Computed values

Co2PtGe (Fm-3m) was studied in r2SCAN meta-GGA, where its net moment equals 0.8 μB per atom.